Calculated properties

| crystal | symmetry | case | theory | remark | result |
|---|---|---|---|---|---|
| bare β-Ga2O3 (010) surface | - | surface O atom (bonded to Ga, and to Si of the adsorbate; 0.7 Å above the adsorbate-free surface's top heavy atom) beside reacted SiF4 (split into F3Si (on Ga and O) and F (on Ga)), areal coverage of 0.73 per square nanometer | r2SCAN on r2SCAN+rVV10 geometries | the surface is metastable, as it has a lower form; other products may be lower | Bader charge of O (ground state) -1.48 e; Bader charge of O (with the core hole, counting its charge) -0.83 e |
| WO3 | P21/c | As_O defect, at the 4e position coordinated by 2 W atoms, mean bond length 1.91 Å, optimal growth conditions for incorporation, with As and O chemical potentials of 0 and -2.3 eV referenced to the pure elements | r2SCAN with HSE06 band edges | not checked against measurements | formation energy with Fermi level at valence band top (charge +6) -12.27 eV |
| a parallel bilayer of CdI2-type ZnBr2 on ZrSe2 in AbC BcA stacking | - | sites lettered from the bottom, anions in capitals, strained to a common lattice | rev-vdW-DF2 with spin-orbit coupling | not checked against measurements | valence band maximum relative to the vacuum above (at Γ) -5.496 eV; share of the valence band maximum on layer 1 from the bottom 100 %; share of the valence band maximum on layer 2 from the bottom 0.00 %; conduction band minimum relative to the vacuum above (at M) -5.285 eV; share of the conduction band minimum on layer 1 from the bottom 99 %; share of the conduction band minimum on layer 2 from the bottom 1 % |
| a-In–Ga–Zn–O with cation ratio In:Ga:Zn = 2:1:1 | - | 14 non-hydroxyl O atoms (those within 4 Å of the defect) at interstitial H (charge +1; as a hydroxyl; nearest metals Ga at 2.4 Å, Ga at 2.6 Å, Ga at 2.8 Å, In at 3.1 Å and Zn at 3.1 Å) | DFT-r2SCAN | not checked against measurements; a learned potential made the glass; without the cell's charged background, about 0.2 eV higher per unit of positive charge | mean initial-state O 1s binding-energy shift (relative to the same atoms without the defect) 0.07 eV |
| a free-standing (001) film of 6 cation layers cut from polar orthorhombic (Pca21) ZrO2 | - | polar axis c, 1×2 cell, with 2 × (OH⁻ added on the positive face and H⁺ added on the negative face), doped with 2 Ga for Zr and 1 O vacancy per 53 Å² cell, dopants in the outermost cation layer at the polarization's negative face | LDA on r2SCAN+rVV10 geometries | not checked against measurements | solution energy (taking up β-Ga2O3 and giving off monoclinic ZrO2) -0.084 eV per Ga |
| HfSiO4 | I41/amd | Mn on Hf's site, net spin 4 μB at charge -1 and 5 μB at charge -2 | DD-r2SCAN | such barriers missed their lab check, and real ones can be far lower | classical capture barrier from the configuration-coordinate curves (electron capture at charge -1) 2.28 eV; Marcus capture barrier (hole capture at charge -2) 0.72 eV |
| In_i point defect near the interface of a-Al2O3 on a-InGa3Zn2O8 | - | 5.7 Å into the amorphous InGa3Zn2O8 from interface 2, bonded to 6 O at charge +3, bonded to 1 In + 3 O at charge +1 | DFT-HSE06 | one site in one model; shallow levels aren't counted | stable charge across the gap of amorphous InGa3Zn2O8 3 e |
| CO2 dissociation to CO + O on Mo(321) with 9.0 preadsorbed CO per nm² | - | supercell area of 1.11 nm² | rev-vdW-DF2 | this method missed its lab check on clean surfaces' barriers; the surface itself rearranges; the layer rearranges into a lower form than its reference; the layer rearranges into a higher form than its reference, and a lower one may exist; the layer has a lower arrangement that the search missed; the barrier may be far too high, as the path may not begin at the reactant's lowest pose; the search may have missed a lower arrangement of the layer | reverse activation barrier from the separately adsorbed products 1.49 eV |